Simulation summary

Calculations on an N atom (in C6H17HfN2O; bonded to 2 C and Hf) of the adsorbed product of the step O-Hf(NEtMe)3* + H2O → O-Hf(NEtMe)2(OH)* + HNEtMe (earlier: Hf(NEtMe)4 binds at O-H and loses NEtMe as HNEtMe) on hydroxylated monoclinic ZrO2 (-111) facet with 4.5 μ-OH groups per nm² (surface concentration Γ = 0.75 nm⁻²) with r2SCAN+rVV10 (remark: the product may have lower forms) yield a distance from N to its nearest bonded C neighbour of 1.45 Å, a longest N-C bond distance of 1.46 Å, a d(N–Hf) of 2.06 Å and a height h above the top non-H atom of the adsorbate-free slab of 3.1 Å.